formula	system	method	remark	segregation energy from layer 9 to the outermost layer with the H at that surface site desorbed as ½ H2, negative if favored [eV]
H-terminated Ge(001)-(2×1)	neutral S atom on Ge's site, 1.28 nm² cell	HSE06-D3(BJ)//r2SCAN+rVV10	r2SCAN+rVV10 missed its lab check; its electronic state is in doubt	-1.39